At the G0W0@ωB97X-D3(BJ)//ωB97X-D3(BJ) level, gaseous IrI4 (name: iridium tetraiodide) (remark: not checked against measurements) shows a binding energy of occupied level 7 (counted from the highest, with levels of like energy grouped) of 10.4 eV, a binding energy of occupied level 8 (counted from the highest, with levels of like energy grouped) of 10.6 eV, a binding energy of occupied level 9 (counted from the highest, with levels of like energy grouped) of 11.1 eV, a binding energy of occupied level 10 (counted from the highest, with levels of like energy grouped) of 11.8 eV, a binding energy of occupied level 11 (counted from the highest, with levels of like energy grouped) of 12.2 eV and a binding energy of occupied level 12 (counted from the highest, with levels of like energy grouped) of 12.3 eV.
At the DFT-HSE06 level, Ga on Mg's site next to interstitial H in MgO (space group Fm-3m) (charge +1, spin 1/2, about C4v symmetry, nucleus: O with 1 Ga at 1.85 Å and 5 Mg at 2.11 to 2.17 Å, 3.55 Å from the atom with the most spin) (remark: this charge is never the stable one) shows an isotropic ¹⁷O hyperfine coupling a of -6.06 MHz, an axial ¹⁷O hyperfine coupling b (A∥ = a + 2b) of -1.39 MHz, a quadrupole coupling eQVzz/h of ¹⁷O of -2.90 MHz, a field-gradient asymmetry η of 0.00, a net spin on the atom (in its Voronoi cell) of 0.005 electrons and a net s spin on the atom (in its PAW sphere) of 0.001 electrons.
At the PBE0-D3(BJ)//ωB97X-D3(BJ) level, the gas-phase ion-pair formation e⁻ + Ti(NMe2)(OH)3 → Ti(OH)3⁻ + NMe2⁺ (rearranged) + e⁻ (remark: not checked against measurements) shows a thermochemical threshold energy at 0 K of 8.75 eV.
According to DFT-r2SCAN, a complex of an oxygen interstitial and yttrium-site zirconium (Oᵢ–Zr_Y) in cubic Y₂O₃ (space group Ia3̄, cubic) (in its lowest form at each charge) (remark: not checked against measurements) has a lowest principal value of the elastic dipole (positive if it expands the crystal) (charge +1, Fermi level at the valence band top) of -5.7 eV, a middle principal value of the elastic dipole (positive if it expands the crystal) (charge +1, Fermi level at the valence band top) of 1.5 eV and a highest principal value of the elastic dipole (positive if it expands the crystal) (charge +1, Fermi level at the valence band top) of 5.9 eV.